Relaxed structures from a DFT study of RuCp2 adsorbed on bare Ag(111)

They can include metastable forms and reference structures, such as a clean host or a free molecule. Learned potentials proposed many of the starting structures, and made any amorphous part.

A slab (Ag64C10H10Ru), relaxed in r2SCAN+rVV10 with the first 32 atoms held:
85
Lattice="11.5303 0 0 -5.7651 9.9855 0 0 0 28" pbc="T T F"
Ag 0 1.664 5
Ag 2.883 1.664 5
Ag 5.765 1.664 5
Ag 8.648 1.664 5
Ag -1.441 4.161 5
Ag 1.441 4.161 5
Ag 4.324 4.161 5
Ag 7.206 4.161 5
Ag -2.883 6.657 5
Ag 0 6.657 5
Ag 2.883 6.657 5
Ag 5.765 6.657 5
Ag -4.324 9.153 5
Ag -1.441 9.153 5
Ag 1.441 9.153 5
Ag 4.324 9.153 5
Ag 1.441 0.832 7.354
Ag 4.324 0.832 7.354
Ag 7.206 0.832 7.354
Ag 10.089 0.832 7.354
Ag 0 3.329 7.354
Ag 2.883 3.329 7.354
Ag 5.765 3.329 7.354
Ag 8.648 3.329 7.354
Ag -1.441 5.825 7.354
Ag 1.441 5.825 7.354
Ag 4.324 5.825 7.354
Ag 7.206 5.825 7.354
Ag -2.883 8.321 7.354
Ag 0 8.321 7.354
Ag 2.883 8.321 7.354
Ag 5.765 8.321 7.354
Ag 2.856 0.016 9.687
Ag 5.743 0.016 9.688
Ag 8.626 0.013 9.687
Ag 11.504 0.013 9.686
Ag 1.417 2.508 9.686
Ag 4.299 2.511 9.692
Ag 7.182 2.508 9.688
Ag 10.065 2.509 9.69
Ag -0.026 5.009 9.696
Ag 2.861 5.008 9.686
Ag 5.738 5.008 9.687
Ag 8.624 5.008 9.695
Ag -1.466 7.502 9.697
Ag 1.419 7.504 9.69
Ag 4.3 7.506 9.685
Ag 7.181 7.505 9.69
Ag -0.024 1.675 12.033
Ag 2.855 1.68 12.04
Ag 5.737 1.681 12.039
Ag 8.62 1.676 12.03
Ag -1.469 4.162 12.025
Ag 1.428 4.169 12.017
Ag 4.296 4.177 12.04
Ag 7.166 4.17 12.02
Ag -2.923 6.68 12.025
Ag -0.012 6.681 12.025
Ag 2.864 6.673 12.032
Ag 5.732 6.674 12.032
Ag -4.355 9.175 12.033
Ag -1.469 9.184 12.018
Ag 1.419 9.174 12.03
Ag 4.298 9.169 12.036
H 9.233 3.759 14.965
H 0.328 4.407 14.953
C -1.889 4.759 14.957
C -0.498 5.103 14.958
C -2.647 5.976 14.957
H 7.806 6.053 14.964
C -0.395 6.533 14.952
C -1.723 7.072 14.958
H 0.522 7.103 14.961
H -1.982 8.121 14.954
Ru -1.428 5.89 16.761
H 9.253 3.76 18.569
H 0.337 4.424 18.567
C -1.877 4.762 18.569
C -0.492 5.114 18.568
C -2.639 5.97 18.57
H 7.815 6.041 18.57
C -0.399 6.539 18.568
C -1.725 7.069 18.569
H 0.514 7.115 18.566
H -1.991 8.114 18.568

A slab (Ag64C10H10Ru), relaxed in r2SCAN+rVV10 with the first 32 atoms held:
85
Lattice="11.5303 0 0 -5.7651 9.9855 0 0 0 28" pbc="T T F"
Ag 0 1.664 5
Ag 2.883 1.664 5
Ag 5.765 1.664 5
Ag 8.648 1.664 5
Ag -1.441 4.161 5
Ag 1.441 4.161 5
Ag 4.324 4.161 5
Ag 7.206 4.161 5
Ag -2.883 6.657 5
Ag 0 6.657 5
Ag 2.883 6.657 5
Ag 5.765 6.657 5
Ag -4.324 9.153 5
Ag -1.441 9.153 5
Ag 1.441 9.153 5
Ag 4.324 9.153 5
Ag 1.441 0.832 7.354
Ag 4.324 0.832 7.354
Ag 7.206 0.832 7.354
Ag 10.089 0.832 7.354
Ag 0 3.329 7.354
Ag 2.883 3.329 7.354
Ag 5.765 3.329 7.354
Ag 8.648 3.329 7.354
Ag -1.441 5.825 7.354
Ag 1.441 5.825 7.354
Ag 4.324 5.825 7.354
Ag 7.206 5.825 7.354
Ag -2.883 8.321 7.354
Ag 0 8.321 7.354
Ag 2.883 8.321 7.354
Ag 5.765 8.321 7.354
Ag 2.857 0.012 9.687
Ag 5.74 0.013 9.691
Ag 8.623 0.013 9.688
Ag 11.504 0.015 9.692
Ag 1.414 2.512 9.687
Ag 4.301 2.512 9.697
Ag 7.18 2.512 9.697
Ag 10.066 2.511 9.688
Ag -0.027 5.009 9.687
Ag 2.856 5.008 9.691
Ag 5.74 5.005 9.698
Ag 8.624 5.007 9.691
Ag -1.465 7.502 9.688
Ag 1.414 7.503 9.686
Ag 4.298 7.505 9.688
Ag 7.183 7.505 9.689
Ag -0.029 1.681 12.04
Ag 2.842 1.673 12.015
Ag 5.74 1.668 12.029
Ag 8.63 1.675 12.025
Ag -1.467 4.176 12.036
Ag 1.404 4.178 12.03
Ag 4.283 4.187 12.027
Ag 7.189 4.182 12.032
Ag -2.909 6.674 12.035
Ag -0.028 6.673 12.037
Ag 2.849 6.681 12.03
Ag 5.737 6.686 12.023
Ag -4.353 9.17 12.039
Ag -1.471 9.164 12.031
Ag 1.415 9.165 12.033
Ag 4.295 9.17 12.04
H 3.496 2.267 14.881
C 4.45 2.77 14.937
H 5.92 1.073 14.987
C 5.736 2.138 14.986
C 4.653 4.189 14.968
C 6.064 4.432 15.046
H 3.878 4.942 14.953
H 7.799 3.012 15.105
C 6.732 3.166 15.057
H 6.538 5.402 15.084
Ru 5.429 3.305 16.802
H 3.301 2.183 18.457
C 4.25 2.692 18.528
H 3.667 4.854 18.541
H 5.724 1.006 18.58
C 5.534 2.068 18.593
C 4.444 4.106 18.573
H 7.587 2.949 18.742
C 6.521 3.098 18.678
C 5.847 4.357 18.666
H 6.315 5.328 18.718

A slab (Ag64C10H10Ru), relaxed in rev-vdW-DF2 with the first 32 atoms held:
85
Lattice="11.6167 0 0 -5.8084 10.0604 0 0 0 28.21" pbc="T T F"
Ag 0 1.676 5.037
Ag 2.905 1.676 5.037
Ag 5.808 1.676 5.037
Ag 8.713 1.676 5.037
Ag -1.452 4.192 5.037
Ag 1.452 4.192 5.037
Ag 4.356 4.192 5.037
Ag 7.26 4.192 5.037
Ag -2.905 6.707 5.037
Ag 0 6.707 5.037
Ag 2.905 6.707 5.037
Ag 5.808 6.707 5.037
Ag -4.356 9.222 5.037
Ag -1.452 9.222 5.037
Ag 1.452 9.222 5.037
Ag 4.356 9.222 5.037
Ag 1.452 0.838 7.409
Ag 4.356 0.838 7.409
Ag 7.26 0.838 7.409
Ag 10.165 0.838 7.409
Ag 0 3.354 7.409
Ag 2.905 3.354 7.409
Ag 5.808 3.354 7.409
Ag 8.713 3.354 7.409
Ag -1.452 5.869 7.409
Ag 1.452 5.869 7.409
Ag 4.356 5.869 7.409
Ag 7.26 5.869 7.409
Ag -2.905 8.383 7.409
Ag 0 8.383 7.409
Ag 2.905 8.383 7.409
Ag 5.808 8.383 7.409
Ag 2.879 0.014 9.76
Ag 5.787 0.014 9.761
Ag 8.691 0.011 9.76
Ag 11.593 0.011 9.76
Ag 1.429 2.525 9.759
Ag 4.333 2.528 9.765
Ag 7.237 2.526 9.761
Ag 10.142 2.526 9.762
Ag -0.025 5.044 9.766
Ag 2.883 5.044 9.759
Ag 5.783 5.044 9.76
Ag 8.69 5.043 9.766
Ag -1.475 7.558 9.765
Ag 1.431 7.559 9.762
Ag 4.334 7.56 9.76
Ag 7.235 7.559 9.762
Ag -0.022 1.684 12.123
Ag 2.878 1.69 12.131
Ag 5.782 1.691 12.131
Ag 8.685 1.685 12.122
Ag -1.478 4.192 12.115
Ag 1.437 4.2 12.109
Ag 4.331 4.207 12.132
Ag 7.226 4.201 12.113
Ag -2.937 6.726 12.114
Ag -0.017 6.728 12.115
Ag 2.884 6.721 12.125
Ag 5.78 6.721 12.127
Ag -4.383 9.238 12.127
Ag -1.478 9.246 12.115
Ag 1.429 9.238 12.124
Ag 4.332 9.235 12.129
H 0.677 4.766 15.131
H -1.7 3.45 15.152
C -1.567 4.529 15.154
C -0.309 5.226 15.154
H 7.931 5.302 15.182
C -2.618 5.511 15.181
C -0.583 6.638 15.166
C -2.01 6.813 15.185
H 0.159 7.434 15.172
H -2.536 7.766 15.197
Ru -1.397 5.724 16.978
H -1.718 3.424 18.774
C -1.558 4.499 18.78
H 0.687 4.676 18.761
C -0.286 5.16 18.773
H 7.965 5.324 18.816
C -2.58 5.503 18.802
C -0.522 6.575 18.791
C -1.94 6.787 18.808
H 0.239 7.35 18.794
H -2.442 7.751 18.829

A slab (Ag64C10H10Ru), relaxed in vdW-DF2 with the first 32 atoms held:
85
Lattice="12.2405 0 0 -6.1203 10.6006 0 0 0 29.7248" pbc="T T F"
Ag 0 1.767 5.308
Ag 3.061 1.767 5.308
Ag 6.12 1.767 5.308
Ag 9.181 1.767 5.308
Ag -1.53 4.417 5.308
Ag 1.53 4.417 5.308
Ag 4.59 4.417 5.308
Ag 7.65 4.417 5.308
Ag -3.061 7.067 5.308
Ag 0 7.067 5.308
Ag 3.061 7.067 5.308
Ag 6.12 7.067 5.308
Ag -4.59 9.717 5.308
Ag -1.53 9.717 5.308
Ag 1.53 9.717 5.308
Ag 4.59 9.717 5.308
Ag 1.53 0.883 7.807
Ag 4.59 0.883 7.807
Ag 7.65 0.883 7.807
Ag 10.71 0.883 7.807
Ag 0 3.534 7.807
Ag 3.061 3.534 7.807
Ag 6.12 3.534 7.807
Ag 9.181 3.534 7.807
Ag -1.53 6.184 7.807
Ag 1.53 6.184 7.807
Ag 4.59 6.184 7.807
Ag 7.65 6.184 7.807
Ag -3.061 8.834 7.807
Ag 0 8.834 7.807
Ag 3.061 8.834 7.807
Ag 6.12 8.834 7.807
Ag 3.048 0.009 10.289
Ag 6.113 0.008 10.29
Ag 9.172 0.005 10.293
Ag 12.229 0.006 10.291
Ag 1.521 2.654 10.29
Ag 4.58 2.656 10.295
Ag 7.64 2.653 10.29
Ag 10.701 2.65 10.289
Ag -0.008 5.305 10.292
Ag 3.053 5.307 10.29
Ag 6.107 5.307 10.29
Ag 9.17 5.305 10.292
Ag -1.539 7.958 10.291
Ag 1.525 7.959 10.289
Ag 4.58 7.957 10.292
Ag 7.635 7.96 10.287
Ag -0.005 1.769 12.807
Ag 3.052 1.772 12.81
Ag 6.113 1.772 12.807
Ag 9.173 1.769 12.804
Ag -1.536 4.408 12.779
Ag 1.53 4.418 12.796
Ag 4.582 4.423 12.811
Ag 7.635 4.418 12.79
Ag -3.08 7.081 12.773
Ag 0.002 7.077 12.778
Ag 3.055 7.071 12.808
Ag 6.108 7.072 12.806
Ag -4.6 9.726 12.805
Ag -1.538 9.732 12.789
Ag 1.525 9.723 12.804
Ag 4.584 9.721 12.808
H 8.345 5.581 16.137
C -2.353 7.216 16.149
H -0.244 7.998 16.145
H -2.948 8.116 16.129
H -1.778 3.896 16.165
C -1.731 4.974 16.166
H 0.479 5.39 16.162
C -0.532 5.768 16.17
C -2.856 5.869 16.157
C -0.916 7.154 16.158
Ru -1.687 6.209 18.051
H 8.343 5.56 19.948
C -0.543 5.821 19.949
C -2.866 5.871 19.938
C -2.393 7.227 19.931
C -0.957 7.196 19.937
H -3.007 8.112 19.933
H -0.305 8.054 19.946
H -1.746 3.924 19.97
C -1.722 5.002 19.95
H 0.475 5.466 19.969
